{"formula": "Fe₅Ga", "sg": "Cmmm", "xc": "r2SCAN meta-GGA", "total magnetic moment per atom [Bohr magnetons per atom]": 2.19}
{"formula": "EuTiCr₃As₅", "sg": "P6₃mc", "xc": "r2SCAN meta-GGA", "volume [Å^3/atom]": 19.5}
{"formula": "Sr2Cu3Co2N3", "sg": "Amm2", "xc": "r2SCAN meta-GGA", "volume [Å^3/atom]": 14.2}
{"formula": "Nb₆WBi", "sg": "Pm3̄", "xc": "r2SCAN meta-GGA", "calculated bandgap energy [eV]": 0.00}
{"formula": "BaMn₃FeF₁₁", "sg": "P6₃", "xc": "PBE0", "enthalpy of formation [eV/atom]": -3.08}
{"formula": "HfNi4As4", "sg": "P21/m", "xc": "r2SCAN+rVV10", "calculated bandgap energy [eV]": 0.00}
{"formula": "SmFe10Al2", "sg": "Immm", "xc": "r2SCAN meta-GGA", "remark": "4f moments left out", "site magnetic moment (max.) [μ_B]": 2.86, "magnetic polarization J [T]": 1.60, "Fermi-level spin polarization magnitude [%]": 35, "lowest energy among non-FM spin configurations, referenced to FM [meV per magnetic atom]": 171}
{"formula": "Sr₂GaRuO₆", "sg": "I4/m", "xc": "r2SCAN meta-GGA", "mass per unit volume [g/cm³]": 6.19, "signed distance to the hull of all other phases (positive above) [meV/atom]": -19, "cohesion energy [eV/atom]": 5.27}